We ran r2SCAN on interstitial H at the (211) twin boundary in C11b MoSi2 (most stable interstitial site, one solute atom per 0.85 nm²) (remark: not checked against measurements) and found that its energy of the segregated solute minus that of the solute at an interstitial site in bulk MoSi2 is -0.71 eV.
When interstitial F at the metastable form of the coincidence interface of tetragonal MoSi2(110) with O-terminated α-quartz SiO2(0001) (solute coverage 1 atom per 1.59 nm², 9:7 coincidence cell, 19° rotation, SiO2 strained 4.4% and 4%) is calculated with r2SCAN (remark: not checked against measurements; an idealized interface, with no sites tried inside the SiO2; the partner has distorted; the clean interface may be only metastable; the host has moments that may be an artifact), the most negative segregation energy from an interstitial site in bulk MoSi2 (negative if segregation is favoured) is -7.00 eV.
When interstitial C at the MoSi2(110)/TaN(0001) coincidence interface (tetragonal MoSi2, N-terminated WC-type TaN) (solute coverage 1 atom per 0.71 nm², 4:9 coincidence cell, 0.1° rotation, TaN strained 2.8% and 2.5%) is calculated with PBEsol (remark: not checked against measurements; an idealized interface, with no sites tried inside the TaN), the most negative segregation energy from an interstitial site in bulk MoSi2 (negative if segregation is favoured) is -3.68 eV.
When interstitial H at the coincidence interface of tetragonal MoSi2(110) with Ti-terminated TiN(111) (solute coverage 1 atom per 0.71 nm², 4:9 coincidence cell, 0.1° rotation, TiN strained 0.9% and 0.6%) is calculated with PBEsol (remark: not checked against measurements; an idealized interface, with no sites tried inside the TiN), the most negative segregation energy from an interstitial site in bulk MoSi2 (negative if segregation is favoured) is -1.31 eV.
When interstitial C at the coincidence interface of tetragonal MoSi2(110) with N-terminated wurtzite AlN(000-1) (solute coverage 1 atom per 0.71 nm², 4:9 coincidence cell, 0.1° rotation, AlN strained -2.8% and -3.1%) is calculated with PBEsol (remark: not checked against measurements; an idealized interface, with no sites tried inside the AlN), the most negative segregation energy from an interstitial site in bulk MoSi2 (negative if segregation is favoured) is -3.37 eV.
When interstitial F at the coincidence interface of tetragonal MoSi2(110) with β-Si3N4(0001) (one solute atom per 0.53 nm², matched at 3:1 surface cells, rotated by 29.9°, Si3N4 strained by 3.1% and 2.8%) is calculated with RPBE (remark: not checked against measurements; an idealized interface, with no sites tried inside the Si3N4), the most negative segregation energy from an interstitial site in bulk MoSi2 (negative if segregation is favoured) is -4.89 eV.
When interstitial N at the coincidence interface of tetragonal MoSi2(110) with Ti(0001) (one solute atom per 0.71 nm², matched at 4:9 surface cells, rotated by 0.1°, Ti strained by 2.8% and 2.5%) is calculated with RPBE (remark: not checked against measurements; an idealized interface, with no sites tried inside the Ti), the most negative segregation energy from an interstitial site in bulk MoSi2 (negative if segregation is favoured) is -5.10 eV.
When interstitial C at the coincidence interface of tetragonal MoSi2(110) with two sheets of graphene (one solute atom per 0.71 nm², matched at 4:13 surface cells, rotated by 13.9°, graphene strained by 2.1% and 1.8%) is calculated with rev-vdW-DF2 (remark: not checked against measurements; an idealized interface, with no sites tried inside the graphene), the most negative segregation energy from an interstitial site in bulk MoSi2 (negative if segregation is favoured) is -3.53 eV.